At the r2SCAN level, Sr2RhMnN (space group P4/mmm) shows a volume of 22.5 Å³/atom.
At the PET-OMat-S (machine-learned potential) level, Ca3Ag2Ga (space group P4/mmm) shows an energy of formation of -0.37 eV/atom.
At the MACE-MPA-0 (machine-learned potential) level, Ca4Zr3O10 (space group I4/mmm) (remark: without LO-TO splitting) shows a top optical phonon of 793 cm-1.
According to PET-MAD-S 1.6 (machine-learned potential), Ba2Cu2PAs (space group P-6m2) has a volume of 24.2 Å³/atom.
At the mBEEF level, AuMnZrS4 (space group Imma) (remark: doubtful: it includes the strain energy of another functional's geometry) shows an energy of formation of -0.96 eV/atom.
At the PET-OMat-S (machine-learned potential) level, CrVZrN3 (space group P3m1) shows an energy of formation of -1.04 eV/atom.
At the r2SCANh level, CsTl2NbS4 (space group I-42m) shows a calculated smallest direct gap of 3.457 eV.
According to r2SCAN+D3(BJ), W3MoSe4Te4 (space group Pm) (-3% (001) biaxial strain) has a lattice constant a of 5.920 Å, a lattice constant b of 3.283 Å, a lattice constant c of 14.34 Å, a density of 8.783 g/cm³, a mean distance to the nearest neighbour of 2.605 Å and a shortest distance from W to its first shell of neighbours of 2.499 Å.